DFT results

Compound & System & Functional & Remark & Result \\
\hline
aqueous oxidation of the Si-Si bond of SiH2(OH)-SiH2PH2 (a cluster model of phosphorus-doped silicon) by HO2⁻ & multistep oxidation in 1 M etchant with 3 extra explicit solvent waters & r2SCAN-D4/SMD//B3LYP-D4 & this method missed its lab check; the change with temperature is unreliable & log₁₀(k$_{TST}$/s⁻¹) per bond (80 °C, [etchant] = 1 M) 7.2 \\
aqueous cleavage of the Si-H bond of Si(OSiH3)(SiH3)2-H (a cluster model of silicon's native oxide) by F⁻ & plus 3 explicit H2O, etchant conc. 1 M, proceeding associatively & ωB97M-V/C-PCM//B3LYP-D4 & this method missed its lab check & effective activation Gibbs energy at 25 °C (maximum rise above the lowest preceding minimum, reactants included) 89.1 kJ mol⁻¹; log₁₀(k$_{TST}$/s⁻¹) per bond (25 °C, [etchant] = 1 M) -2.8 \\